r2SCAN+rVV10 gives a zinc atom occupying a cobalt lattice site in Co3 Cr1 Mg2 S8 [R-3m] (site fraction 1/6) (remark: not the ground state) a substitution energy E_sub of 0.58 eV.
HISS gives a bismuth atom occupying a phosphorus lattice site in P2 Rh3 [C222] (site fraction 1/12) a N(E) within ~0.4 eV of E_F of 0.245 states/eV per atom.
HISS gives the (010) face of C1 Nb1 V1 [C2/m] (film thickness 9.0 Å) a N(E) within ~0.2 eV of E_F of 0.410 states/eV per atom.
DFT-r2SCAN predicts that Fe7 Mn1 [Cmmm] (remark: doubtful) has a K_0 of 152 GPa.
DFT-HSE06 gives Pd3 Se4 Tl2 [Fmmm] an enthalpy of formation of -0.53 eV atom⁻¹.
DFT-HSE06 predicts that a carbon atom occupying a nitrogen lattice site in As3 In5 N2 [Cm] (site fraction 1/6) has a N(E) within ~0.4 eV of E_F of 0.128 states/eV per atom.
GAM gives Cd1 Mg1 Se3 Zn1 [P63mc] (remark: doubtful: it includes the strain energy of another functional's geometry) an enthalpy of formation of -0.59 eV atom⁻¹.
r2SCAN+rVV10 gives a neutral titanium vacancy (site 3 of 4) in Ge4 Ni1 Pt3 Ti4 [R3m] (36-atom supercell, elemental reference states) (remark: doubtful: it includes the strain energy of another functional's geometry) an E_form of 4.64 eV.
DFT-r2SCAN predicts that Ge3 Hf1 La1 [P63/mmc] has a unit-cell parameter a of 6.410 Å and a c-axis lattice parameter of 6.150 Å.
DFT-PBEsol predicts that K substituting for Sr (8-fold site) in beta-Sr2SiO4 [P21/c] (1 in 8) has a substitution energy E_sub of 4.80 eV.
r2SCAN-L predicts that a hafnium atom occupying an yttrium lattice site (6-fold site) in In3 Y5 [C2/c] (site fraction 1/20) (remark: doubtful: the average over energy may be far from the value at the Fermi level itself, and can even change the other way) has a N(E) within ~0.4 eV of E_F of 0.925 states/eV per atom.
HSE12s gives Ti3MoC3 [Cmcm] a calculated E_g of 0.00 eV.